DFT results

## BeSTeZn (space group Cm)
hybrid DFT (HSE06) results
mean electron mass: 0.38 electron masses